First-principles data

A surface O atom (bonded to H and 2 Al, and to Hf of the adsorbate; donating 2 H bonds to O; level with the adsorbate-free surface's top heavy atom; one of 2 alike) beside the adsorbed product of the step O-H* + HfCl4 → O-HfCl3* + HCl on hydroxylated α-Al<sub>2</sub>O<sub>3</sub> (0001) facet with bridge-bonded OH at a surface concentration of 15.3/nm² (coverage 0.73 per nm²) was studied in PBEsol ΔSCF on r2SCAN+rVV10 geometries (remark: its lab check passed, but had no case like this; the product may have lower forms), where its core-level O 1s binding energy (from the vacuum level of the adsorbate-free surface, calibrated to one measured line) equals 535.97 eV and its core-level O 1s binding-energy shift (relative to the substrate's own line) equals 1.63 eV.
The reaction Si2Cl6 → SiCl3* + SiCl3* (dissociative adsorption; SiCl3 = trichlorosilyl) on bare β-Si3N4(0001) (1.50 nm² cell) was studied in r2SCAN+rVV10 (remark: other bonds change too), where its zero-point correction to the reaction energy (from the separated reactants to the product) equals 0.07 eV.